Calculated properties

1. hydroxylated monoclinic HfO2(-111), with 2.3 terminal OH and 2.3 bridging OH per nm², Hf atom (in C12H14Hf; bonded to 10 C, and to 2 O of the surface) of the adsorbed product of the step O-H* + O-Hf(MeCp)2(OMe)* → (O)2Hf(MeCp)2* + MeOH (earlier: Hf(MeCp)2Me(OMe) binds at O-H and loses Me as CH4), coverage 0.76 per nm²: r²SCAN+rVV10 (remark: the product may have lower forms) length of the shortest hafnium–carbon bond 2.53 angstrom, length of the longest hafnium–carbon bond 2.63 angstrom, shortest adsorbate–surface Hf–O distance 1.93 angstrom, maximum bond length r$_{max}$(Hf–O_surf) 2.03 angstrom, z coordinate relative to the highest non-hydrogen atom of the slab without adsorbate 1.1 angstrom
2. bare W(110), Hf atom (in C10H10Hf; bonded to 8 C, and to 4 W of the surface) of reacted HfCp2Me2 (split into C10H10Hf (on W) and 2 × CH3 (on W)), coverage 0.88 per nm²: r²SCAN+rVV10 (remark: other products may be lower) length of the shortest hafnium–carbon bond 2.44 angstrom, length of the longest hafnium–carbon bond 2.71 angstrom, shortest adsorbate–surface Hf–W distance 2.88 angstrom, maximum bond length r$_{max}$(Hf–W_surf) 3.26 angstrom, z coordinate relative to the highest non-hydrogen atom of the slab without adsorbate 2.4 angstrom
3. silanol-terminated SiO$_2$ (α-cristobalite, (101) face) with 4.9 single ≡Si–OH sites per nm², Hf atom (in C11H13Hf; bonded to 11 C, and to O of the surface) of the adsorbed product of the step O-H* + HfCp2Me2 → O-Hf(C5H5)2Me* + CH4, coverage = 0.61/nm2: r²SCAN+rVV10 (remark: the product may have lower forms) length of the shortest hafnium–carbon bond 2.26 angstrom, length of the longest hafnium–carbon bond 2.54 angstrom, adsorbate–surface Hf–O bond length 1.99 angstrom, z coordinate relative to the highest non-hydrogen atom of the slab without adsorbate 2.1 angstrom
4. bare Ru(0001), Hf atom (in C10H10ClHf; bonded to 10 C and Cl, and to 3 Ru of the surface) of reacted HfCp2Cl2 (split into C10H10ClHf (on Ru) and Cl (on Ru)), coverage 0.99 per nm²: r²SCAN+rVV10 (remark: other products may be lower) length of the shortest hafnium–carbon bond 2.50 angstrom, length of the longest hafnium–carbon bond 2.59 angstrom, d(Hf–Cl) 2.51 angstrom, shortest adsorbate–surface Hf–Ru distance 2.66 angstrom, maximum bond length r$_{max}$(Hf–Ru_surf) 3.53 angstrom, z coordinate relative to the highest non-hydrogen atom of the slab without adsorbate 2.6 angstrom